According to r²SCAN+rVV10, the reaction C3H9Si* + H2 → C3H10Si + H* at a full inhibitor layer of (dimethylamino)trimethylsilane (bound by SiMe3(NMe2) + H* → SiC3H9* + C2H7N; 0.7 per nm²) on methylated amorphous SiO2 (a model of SiOCH), with 2.8 Si-CH3 and 1.4 OH per nm² (1.45 nm² cell) (remark: one patch of a glass that a learned potential made; the slab may have a lower form) has a transition-state Bader charge of the reacting O atom of -1.56 e and a transition-state Bader charge of the reacting Si atom of 2.95 e. According to r²SCAN+rVV10, the reaction O-H* + Ru(EtCp)2 → O-Ru(EtCp)* + EtCpH (Ru(EtCp)2 = bis(ethylcyclopentadienyl)ruthenium) on a-Al2O3 (7.2 OH/nm²) (1.11 nm² cell) (remark: one patch of a glass that a learned potential made; the slab has a lower form) has a transition-state Bader charge of the reacting O atom of -1.65 e, a transition-state Bader charge of the reacting H atom of 0.17 e and a transition-state Bader charge of the reacting Ru atom of 0.78 e. According to r²SCAN+rVV10, the reaction O-H* + Hf(MeCp)2Me(OMe) → O-Hf(MeCp)2(OMe)* + CH4 (Hf(MeCp)2Me(OMe) = methoxo(methyl)bis(methylcyclopentadienyl)hafnium) on a-HfO2 (6.7 OH/nm²) (1.19 nm² cell) (remark: one patch of a glass that a learned potential made) has a transition-state Bader charge of the reacting O atom of -1.30 e, a transition-state Bader charge of the reacting H atom of 0.48 e, a transition-state Bader charge of the reacting Hf atom of 2.37 e and a transition-state Bader charge of the reacting C atom of -0.43 e.